{"formula": "baddeleyite-type hafnium oxide", "case": "Lu_Hf-Nb_Hf pair, charge 0, atom: O with 1 Nb at 1.89 Å, 1 Hf at 2.18 Å and 1 Lu at 2.21 Å, 1.9 Å from the defect", "xc": "HSE06 ΔSCF on r²SCAN geometries", "remark": "such values missed their lab check", "O 1s BE shift referenced to the same crystallographic site in the pristine host [eV]": 0.20, "O 1s XPS chemical shift vs. the mean of all oxygen sites in the defect-free crystal [eV]": -0.06}
{"formula": "sapphire (alumina)", "case": "N_i center, spin state with total moment 1 μB for defect charge +2 and 2 μB for defect charge +1", "xc": "DD-r²SCAN", "remark": "the same atoms are lower as another defect", "ΔQ in the one-dimensional configuration coordinate diagram (+2/+1) [amu^½ Å]": 3.78, "maximum atomic displacement between charge states +2 and +1 [angstrom]": 0.61}
{"formula": "Al3Ti (titanium trialuminide)", "sg": "#139", "case": "anti-site disordering, D0_22 structure, long-range order parameter S = 0.89 (S = 1 fully ordered, S = 0 random), ferromagnetic initial moments, static lattice, direction-averaged", "xc": "r²SCAN + Kubo-Greenwood on PBEsol geometries", "remark": "not checked against measurements; this functional tends to overestimate metals' moments; relaxed without spin", "ρ0↑ (↑ = spin parallel to the starting moments) [μΩ-cm]": 200, "ρ0↓ (↓ = spin antiparallel to the starting moments) [μΩ-cm]": 200}
{"formula": "aqueous Sc(OH)F(H2O)-OSc(OH)2(H2O) + H3PO4 reaction (Sc–O cleavage, Sc2O3 cluster model)", "case": "pathway with the entering group first bound to the metal, at 1 M etchant with 3 more explicit waters", "xc": "PBE0-D3(BJ)/SMD//B3LYP-D4", "remark": "this method missed its lab check; the metal has fewer neighbors than in many solids, so may react far more easily than its film; the metal may hold too few waters; ωB97M-V's barriers on metals are below measured ones; forms with a further bridge, which can be much lower, were left out", "effective activation Gibbs energy at 25 °C (maximum rise above the lowest preceding minimum, reactants included) [kJ/mol]": 49.8, "base-10 logarithm of the per-bond Eyring rate in s⁻¹ at 25 °C and an etchant concentration of 1 mol L⁻¹": 4.1}
{"formula": "uncovered (111) face of iridium", "case": "band of the symmetric N-C stretch of CH3 bonded to N (one mode per cell) at the reacting site after the step SiMe3* → SiMe2* + Me* (earlier: SiMe3(NMe2) dissociates at its bond to NMe2), in-plane cell area of 1.0 nm²", "xc": "rev-vdW-DF2", "remark": "the product may have lower forms", "d_avg of the bonds involved in the stretching mode [angstrom]": 1.474}
{"formula": "antipolar o-ZrO2 (001) film (Pbca, freestanding, 6 cation layers thick)", "case": "indexed using lattice constants 10.1 × 5.3 × 5.1 Å, uncoated, 1 V_O and 1 Zr-site Sr per lateral cell of 53 Å², dopants confined to the second cation plane from the top", "xc": "r²SCAN+rVV10", "remark": "this method missed its lab check; includes a lasting rearrangement of the host; the doped film is only metastable with the dopants in the middle; includes a rearrangement of a face with the dopants in the middle", "strontium segregation energy relative to the mid-slab position, negative values favorable [eV per Sr]": -1.178}
{"formula": "Al(CH3)2_ads + NiCl2_ads → Al(CH3)2Cl_ads + NiCl_ads over Ni(111)", "xc": "harmonic transition-state theory on optB88-vdW//rev-vdW-DF2", "remark": "the same calculation in rev-vdW-DF2 missed its lab check on barriers; a bond is so stretched that an adsorbate may be little more than its pieces; a pose with a barely broken bond is lower; only an estimate, as no saddle converged", "log10 kb (s⁻¹ per site, unit coverages) at 300 °C": 12.1}
{"formula": "InAlP2", "sg": "#115", "case": "W_i center", "xc": "DFT (r2SCAN)", "nearest-neighbour W–P distance, charge state +4 [angstrom]": 2.37, "nearest-neighbour W–P distance, charge state +3 [angstrom]": 2.38, "nearest-neighbour W–Al distance, charge state +2 [angstrom]": 2.63, "nearest-neighbour W–Al distance, charge state +1 [angstrom]": 2.57, "nearest-neighbour W–Al distance, charge state 0 [angstrom]": 2.56}
{"formula": "interstitial H near the interface of amorphous Al2O3 on β-Ga2O3(-201)", "case": "4.2 Å into the amorphous Al2O3 from interface 2, bonded to 1 O at charge +1, bonded to 2 Al at charge -1, Fermi level at the VBM of β-Ga2O3, against H2 molecules", "xc": "HISS", "remark": "one site in one model; not checked against measurements", "defect formation energy in charge state +1 [eV]": -4.74, "defect formation energy in charge state 0 [eV]": 2.48}
{"formula": "polar Pca2₁ phase of Hf0.5Zr0.5O2 with 6.25 cat.% Mg and compensating vacancies on 3.12% of O sites", "case": "in-plane lattice fixed to the polar phase's (001) plane at 0% biaxial strain, most stable orientation of this phase, one Hf15Zr15Mg2O62 special quasirandom structure", "xc": "r²SCAN+rVV10", "average Bader charge per Mg atom [e]": 1.77, "average Bader charge per Hf atom [e]": 2.72, "average Bader charge per Zr atom [e]": 2.69, "average Bader charge per O atom [e]": -1.37}
{"formula": "reaction MoO2(acac)2* + O* → MoO2(CH3C(O)CC(CH3)O)(acac)* + OH* on Mo(110) precovered with 4.6 O per nm²", "case": "1.75 nm² cell, acac: acetylacetonate", "xc": "rev-vdW-DF2", "remark": "this method missed its lab check on clean surfaces' barriers; the clean surface's cell may differ in width", "transition-state energy relative to that on the clean surface, both referenced to the gas phase [eV]": 0.81}
{"formula": "Al8SbAs7", "sg": "#216", "case": "Li_Al center, ordered alloy, 16e, As×4 at 2.48 Å on average, optimal growth conditions for the defect, Δμ_Li = -1.02 eV, Δμ_Al = -0.54 eV (elemental reference)", "xc": "r²SCAN with HSE06 band edges", "remark": "not checked against measurements", "energy of formation for net charge -2 with the electron chemical potential at the VBM [eV]": 3.46, "defect formation energy with EF halfway between the VBM and CBM [eV]": 1.81}